DFT results

[HSE06 hybrid DFT] Ir5In2Sn5 (I4mm), Ge substituting for In, 1 in 6 (remark: doubtful: the average over energy may be far from the value at the Fermi level itself, and can even change the other way): density of states within about 0.4 eV of the Fermi level = 0.326 states/eV per atom
[AM05] CaMg2Au2 (P4/mmm), neutral Au-on-Ca antisite, 30-atom cell (remark: doubtful: the cell's symmetry or starting geometry may have kept it from a lower structure): density of states within about 0.4 eV of the Fermi level = 0.421 states/eV per atom
[BEEF-vdW] HfZr5Al6 (Imm2), close pair: density of states within about 0.4 eV of the Fermi level = 0.786 states/eV per atom
[BEEF-vdW] Ca2MgCu4 (#140): density of states within about 0.4 eV of the Fermi level = 0.472 states/eV per atom
[HSE06 hybrid DFT] Pd4Ag3Te (I4/mmm): density of states within about 0.4 eV of the Fermi level = 0.341 states/eV per atom
[DFT (PBEsol)] Y2Pt (#62), Zn atom occupying a Pt lattice site (Zn_{Pt}), 1 in 8: density of states within about 0.4 eV of the Fermi level = 0.928 states/eV per atom
[DFT (PBEsol)] ScZrIrAg (#216), neutral vacancy on the Ir sublattice (V_{Ir}), 32-atom cell: density of states within about 0.4 eV of the Fermi level = 0.804 states/eV per atom
[SOGGA] CrPd14Te (#123): density of states within about 0.4 eV of the Fermi level = 1.248 states/eV per atom, spin polarisation near the Fermi level = 17.71 %, largest spin moment on one atom = 2.887 μB